[HSE06 ΔSCF on r²SCAN+rVV10 geometries] hydroxylated (-111) face of monoclinic-phase HfO2 bearing 2.3 terminal and 2.3 bridging OH groups per square nanometer, surface Hf atom (bonded to 6 O, and to O of the adsorbate; 1.9 Å below the adsorbate-free surface's top heavy atom) beside the adsorbed product of the step O-Ta(NMe2)4* + H2O → O-Ta(NMe2)3(OH)* + HNMe2 (earlier: Ta(NMe2)5 binds at O-H and loses NMe2 as HNMe2), coverage 0.76 × 10¹⁴ cm⁻² (remark: its lab check passed, but had no case like this; its calibration, in a metal, may not carry over; the product may have lower forms; less sure for a transition metal in a compound): EB(Hf 4f7/2) (adsorbate-free surface E_vac = 0, calibrated to one experimental line) = 21.31 eV